Computed values

crystal & symmetry & method & remark & result \\
\hline
Au$_{2}$BaGa$_{2}$Hf & P$\bar{6}$m2, #187 & DFT (r2SCAN) & - & Re(ε) at 633 nm 3.6; ε$_{2}$ at 633 nm 16 \\
Mn$_{2}$O$_{8}$Sr$_{3}$ & R$\bar{3}$m, #166 & r2SCAN+U & - & energy above hull (E$_{hull}$) 30 meV per atom; crystal density 4.66 g cm⁻³ \\
LiBa3TaO6 & R-3c & DFT (r2SCAN) & - & n-type DOS effective mass 2.2 m0; CB effective density of states at 300 K 8.3e+19 per cm³; gap to the next-higher conduction band 0.44 eV; hole effective mass 4.3 m0; valence band DOS mass 11 m0; valence band effective density of states N$_{v}$ at 300 K 9.6e+20 per cm³ \\
Na3BiCr2S6 & C2/m & hybrid DFT (HSE06) & - & calculated minimum direct band gap 1.94 eV; calculated electronic band gap E$_{g}$ with SOC included 1.80 eV \\
ordered Ba$_{0.5}$Sr$_{1.5}$PBr & Cm, #8 & r2SCAN+rVV10 shifted to the HSE06 gap & - & calculated onset energy in excess of the band gap E$_{g}$ 0.09 eV; direct-transition absorption onset at α = 10 × 10⁴ cm⁻¹ 2.64 eV; optical absorption coefficient for vertical transitions at a wavelength of 589 nm 0.00 per μm; photovoltaic efficiency limit of a 0.5 μm film from direct optical transitions 17.1 % \\
Ba$_{2}$S$_{5}$ZnZr & Cmc2$_{1}$, #36 & r2SCAN+rVV10 & - & average Bader charge of Ba 1.48 e; average Bader charge of Zn 0.91 e; average Bader charge of Zr 2.21 e; average Bader charge of S -1.22 e \\
Cl$_{6}$CuLiPd & P4$_{2}$nm, #102 & hybrid DFT (HSE06) & - & calculated band gap 1.5 eV \\
FeMgNd$_{2}$O$_{6}$ & P2$_{1}$/c, #14 & r2SCAN+U shifted to the HSE06 gap & 4f levels left out & calculated onset energy in excess of the band gap E$_{g}$ 0.09 eV; direct-transition absorption onset at α = 10 × 10⁴ cm⁻¹ 2.79 eV; optical absorption coefficient for vertical transitions at a wavelength of 589 nm 7.8 per μm; photovoltaic efficiency limit of a 0.5 μm film from direct optical transitions 13.6 % \\
In$_{4}$LiS$_{8}$Sc & R3m, #160 & r2SCAN shifted to the HSE06 gap & - & refractive index in the long-wavelength limit 2.49; optical dielectric constant 6.21; 589 nm refractive index 2.72; zero-frequency electronic birefringence Δn(0) 0.020; Δn(589 nm) 0.034; direct-transition absorption onset at α = 1 × 10⁴ cm⁻¹ 2.27 eV \\
Ba$_{2}$In$_{6}$NiRh & R$\bar{3}$m, #166 & DFT (r2SCAN) & - & volume-normalized absorption cross section of a small nanosphere in water (400–700 nm) 15 μm²/μm³; volume-normalized absorption cross section of a small nanosphere in water (700–1350 nm) 3.8 μm²/μm³ \\
As$_{2}$FeO & Pmc2$_{1}$, #26 & r2SCAN+rVV10 & - & volume 19 Å³ per atom \\
CoGe & P6$_{3}$/mmc, #194 & DFT (r2SCAN) & - & energy width ΔE of the hyperbolic window 0.00 eV; avg. Im ε$_{inter}$ for λ from 800 to 2500 nm 31 \\
Pd$_{11}$Zr$_{9}$ & I4/m, #87 & DFT (r2SCAN) & - & ω$_{p}$ 2.33 eV; root-mean-square Fermi velocity 2.32 ×10⁵ m/s; resistivity–mean free path product (ρλ) 22.3 ×10⁻¹⁶ Ω m²; smallest intraband plasma frequency 2.28 eV; maximum plasma frequency 2.36 eV; figure of merit ρλ along the optimal transport axis 21.9 ×10⁻¹⁶ Ω m² \\
Cl$_{8}$CsMn$_{2}$Sn & P$\bar{3}$, #147 & r2SCAN+U+rVV10 & - & n-type DOS effective mass 0.44 m0; CB effective density of states at 300 K 7.3e+18 per cm³; separation between the lowest conduction band and the next one of the same spin 3.59 eV; E$_{CBM}$(opposite spin) − E$_{CBM}$ 2.94 eV; hole effective mass 14 m0; valence band DOS mass 12 m0 \\
ZrNiPt6 & C2/m & DFT (r2SCAN) & - & minimum nickel–platinum bond distance d$_{min}$ 2.71 angstrom; distance between nearest platinum atoms 2.74 angstrom; minimum zirconium–platinum bond distance d$_{min}$ 2.79 angstrom \\
IrPd$_{3}$Pt$_{12}$ & P4/mmm, #123 & DFT (r2SCAN) & - & density of states at the Fermi energy 1.81 per eV per atom \\